formula & system & theory & remark & result \\
\hline
one Ge atom adsorbed on Si(111) with each topmost Si atom capped by a single Cl & - & HSE06//r²SCAN+rVV10 & the same calculation in r2SCAN+rVV10 missed its lab check on barriers; the adatom is metastable, as it's lower once it enters or rearranges the surface; it may sink or react before it hops; the program warned about an electronic state & surface migration energy by the hopping mechanism, easiest direction 0.594 eV \\
oxygen vacancy with 2 incorporated fluorine atoms near the interface of amorphous La$_{2}$O$_{3}$ on amorphous SiO$_{2}$ & depth in a-La$_{2}$O$_{3}$ = 0.5 Å, relative to interface 1 & DFT (r2SCAN) & one site in one model; not checked against measurements & DFT reaction energy of passivation against F$_{2}$ molecules, E$_{F}$ at mid-gap in amorphous La$_{2}$O$_{3}$ (negative values exothermic) -10.53 eV; passivation reaction energy using 2 HF as the source and giving off H$_{2}$ (negative for exothermic), with E$_{F}$ at mid-gap of amorphous La$_{2}$O$_{3}$ -4.89 eV \\
gaseous ZnEt(NEtMe) & name: ethyl(ethylmethylamido)zinc & G0W0@ωB97X-D3(BJ)//ωB97X-D3(BJ) & not checked against measurements & binding energy of occupied level 2 counted down from the HOMO, degenerate levels counted once 9.6 eV; binding energy of occupied level 3 counted down from the HOMO, degenerate levels counted once 11.3 eV; binding energy of occupied level 4 counted down from the HOMO, degenerate levels counted once 12.3 eV; binding energy of occupied level 5 counted down from the HOMO, degenerate levels counted once 12.3 eV; binding energy of occupied level 6 counted down from the HOMO, degenerate levels counted once 12.5 eV; binding energy of occupied level 7 counted down from the HOMO, degenerate levels counted once 12.7 eV \\
interstitial H in non-crystalline Sn-Zn oxide of metal ratio Sn:Zn = 1:2 & sample-averaged, E$_{F}$ = CBM, ½H$_{2}$ reference & hybrid DFT (HSE06) & a learned potential made the glass; not checked against measurements & lowest defect formation energy over all sites, charge state +1 -1.10 eV; ΔE$_{f}$(q = -1) at the lowest-energy site, with q = -1 limited to the hydride 0.49 eV \\
a shorted capacitor of polar (Pca21) ZrO2 (001) between RuAl(110) electrodes & 8 cation planes thick, CsCl-type RuAl strained to fit the film, abrupt single-domain model, polarization counted from cubic fluorite, polarized from bottom to top, with one O moved from the film's outermost layer into the electrode at the top interface, one per 80 Å², neutral cell, planes counted from the interface that the polarization points away from & r²SCAN+rVV10 & not checked against measurements & electronic density of states D(E$_{F}$) in cation layer 7 0.0049 per eV per cation; electronic density of states D(E$_{F}$) in cation layer 8 0.094 per eV per cation \\
CaO in the rock-salt structure with Be occupying 8 of the 16 Ca sites in the cell & one special quasirandom structure, stress-free, space group P1 & r²SCAN+rVV10 & not checked against measurements; the rock-salt cell is probably only metastable; the rock-salt cell is partly reconstructed & oxygen character of the valence-band-edge states 0.94; calcium character of the valence-band-edge states 0.06; Ca character of the CBM 0.60; O character of the CBM 0.32; Be character of the CBM 0.08 \\
a-InZnO (In:Zn = 5:1) & O atom (bonded to 3 In; 3.76 Å from the defect) at interstitial H (charge +1; as a hydroxyl; nearest metals In at 2.6 Å, In at 2.8 Å, In at 2.9 Å, In at 2.9 Å and In at 3.1 Å) & HSE06 on r²SCAN geometries & such values missed their lab check; a learned potential made the glass & ¹⁷O C_Q 5.09 MHz \\
O adsorbed on clean Ir(111), coverage 3.9 nm⁻² & removal of one surface atom as IrO3(g), 0.76 nm² surface cell & RPBE//r²SCAN+rVV10 & not checked against measurements; an upper bound & minimum removal energy over the sites sampled, any ligands coming from the surface 4.62 eV \\